Calculated properties

r2SCAN+U predicts that Mn6SbO12 (R-3) has a vibrational contribution to the free energy at 50 K of 67 meV per atom, a vibrational contribution to the free energy at 100 K of 66 meV per atom, a vibrational contribution to the free energy at 200 K of 58 meV per atom, a vibrational contribution to the free energy at 298 K of 43 meV per atom, a vibrational contribution to the free energy at 600 K of -39 meV per atom and a vibrational contribution to the free energy at 1000 K of -203 meV per atom.
r2SCAN+rVV10 predicts that FrRb2Au3Sb2 (R-3m) has a vibrational contribution to the free energy at 50 K of 10 meV per atom, a vibrational contribution to the free energy at 100 K of -2 meV per atom, a vibrational contribution to the free energy at 200 K of -43 meV per atom, a vibrational contribution to the free energy at 298 K of -95 meV per atom, a vibrational contribution to the free energy at 600 K of -300 meV per atom and a vibrational contribution to the free energy at 1000 K of -633 meV per atom.